r²SCAN+rVV10 predicts that TiAl(101) on ZrO2(001) (baddeleyite structure) has an interfacial separation of 1.36 Å.
r²SCAN+rVV10 predicts that Pd(111) on Ga2O3(010) (β-gallia structure) has an interfacial separation of 1.90 Å.